Task: estimate the PBEsol ΔSCF on HSE06 geometries result for a Si atom (bonded to 2 O at 1.62 to 1.74 Å and 2 C at 1.86 to 1.88 Å; 1.9 Å from the defect's centre; 0.7 Å into the 4H-SiC from the interface) at a C vacancy (charge 0; 0.8 Å into the 4H-SiC from the interface) in a stack of SiO2 layer on the 4H-SiC(11-20) surface (remark: atoms' shifts narrowly missed their lab check; one small model of the interface; atoms move off their sites; the frozen core made Si's shifts 12% too large in test molecules).
Answer: Si 2p CLS vs. the mean BE inside defect-free 4H-SiC 1.45 eV, initial-state component of the Si 2p binding-energy shift, referenced to the average peak position inside pristine 4H-SiC 0.99 eV and final-state term of ΔBE(Si 2p) vs. avg. BE inside defect-free 4H-SiC 0.46 eV